Simulation summary

Compound	System	Functional	Remark	ΔE_uptake of the ligand [eV]
SnF4 (001)	reaction Sn(NMe3)* + NMe3(g) → Sn(NMe3)2* at a top Sn atom (originally bonded to 6 F), 1.65 nm² cell	HSE06-D3(BJ)//r2SCAN+rVV10	not checked against measurements; a state may be metastable	0.32
fluorinated monoclinic HfO2(-111), with 18.3 F per nm²	reaction Hf* + F* + Hacnac(g) → Hf(acnac)* + HF(g) (acnac = 4-iminopent-2-en-2-olate) at a top Hf atom (originally bonded to 6 F; already out on the surface, 6.3 Å from its lattice site), in a rebuilt form of the surface, 1.31 nm² cell	r2SCAN+rVV10	not checked against measurements; the surface has many rebuilt forms, and lower ones may exist; the surface is metastable, as it has a lower form	-0.87
GaN(0001) with three Cl for every four top Ga atoms	reaction Ga(NH2)* + Cl* + NH3(g) → Ga(NH2)2* + HCl(g) at a top Ga atom (originally bonded to 3 N and 2 Cl), 1.05 nm² cell	HSE06-D3(BJ)//r2SCAN+rVV10	not checked against measurements; a state may be metastable; the polar slab has an unscreened field	0.73
amorphous-phase GaF3	reaction Ga(HCOO)* + F* + HCOOH(g) → Ga(HCOO)2* + HF(g) at a top Ga atom (originally bonded to 5 F), 1.39 nm² cell	ωB97M-V//r2SCAN+rVV10	not checked against measurements; one site of one small amorphous model	-0.28